compound  space group  functional  result  lab value
Ag3SnGe3SiP6  I222  r2SCAN+rVV10  volumetric mass density 5.16 g/cm³; formation energy with respect to competing phases 35 meV per atom; cohesive energy 3.72 eV atom⁻¹  -
CsTmCoS3  Cmcm  r2SCAN+rVV10  volumetric mass density 4.93 g/cm³; formation energy with respect to competing phases -13 meV per atom  -
Y2Co3Al9  C2/c  r2SCAN  volumetric mass density 4.56 g/cm³; formation energy with respect to competing phases -3 meV per atom; cohesive energy 4.44 eV atom⁻¹; density of states at the Fermi level 0.41 per eV per atom  -
HfSi3  Cmcm  r2SCAN  volumetric mass density 6.76 g/cm³; formation energy with respect to competing phases 117 meV per atom; cohesive energy 5.40 eV atom⁻¹; density of states at the Fermi level 0.23 per eV per atom  -
Li2CuNbSe2S2  Cmm2  r2SCAN  volumetric mass density 3.10 g/cm³; formation energy with respect to competing phases 37 meV per atom; cohesive energy 4.10 eV atom⁻¹  -
Sr2AlRhO6  Fm-3m  PBEsol  volumetric mass density 5.94 g/cm³; formation energy with respect to competing phases -31 meV per atom; density of states at the Fermi level 0.41 per eV per atom  -
GaN  Pm-3n  r2SCAN  volumetric mass density 4.99 g/cm³; formation energy with respect to competing phases 172 meV per atom; cohesive energy 4.30 eV atom⁻¹  GaN (P63mc): cohesive energy 901 kJ/mol (heats of formation); GaN (wurtzite, P63mc): density 6.1 g/cm³ (300 K)
Ag4Ni2(TeO6)(TeO3)  Cm  r2SCAN+U  volumetric mass density 6.70 g/cm³; formation energy with respect to competing phases 44 meV per atom  -
NiCu5Zn2  I4/mmm  r2SCAN  volumetric mass density 9.00 g/cm³; cohesive energy 3.47 eV atom⁻¹; density of states at the Fermi level 0.394 per eV per atom  -
Cu5HgSn2Te4Se4  P-42m  r2SCAN  volumetric mass density 6.27 g/cm³; formation energy with respect to competing phases 21 meV per atom; cohesive energy 3.10 eV atom⁻¹; density of states at the Fermi level 0.30 per eV per atom  -
V2Be5B4  Fmmm  PBEsol  volumetric mass density 3.57 g/cm³; formation energy with respect to competing phases 261 meV per atom; density of states at the Fermi level 0.35 per eV per atom  -
Li3Ti5N8  R-3m  r2SCAN  volumetric mass density 4.14 g/cm³; formation energy with respect to competing phases 113 meV per atom; cohesive energy 5.58 eV atom⁻¹; density of states at the Fermi level 0.21 per eV per atom  -